DFT results

Q: What does DFT-r2SCAN give for Sc6Ta2C7 in C2/m?
A: The E_form is -0.66 eV per atom.

Q: What does DFT-r2SCAN give for Tl2Ge2Te3 in R-3m?
A: The E_form is -0.13 eV per atom.

Q: What does r²SCAN+rVV10 give for CsSc2NbS4 in P2/c?
A: The E_form is -1.73 eV per atom.

Q: What does DFT-r2SCAN give for Sr3Nb4O12 in Pmma?
A: The E_form is -3.13 eV per atom.

Q: What does DFT-r2SCAN give for VNi3 in Pmmn?
A: The E_form is -0.22 eV per atom.

Task: estimate the r²SCANh result for Na3PtO4 in P2/c.
Answer: E_form -1.26 eV per atom

Task: estimate the DFT-r2SCAN result for La6AgSb5 in Cmcm.
Answer: E_form -1.30 eV per atom

Task: estimate the DFT-HSE06 result for Zn10PdO12 in C2/m.
Answer: E_form -1.27 eV per atom